crystal, symmetry, theory, permittivity at 633 nm (ε1), permittivity at 633 nm (ε2)
SrRh2Ga3, Cmcm, r²SCAN, -6.3, 12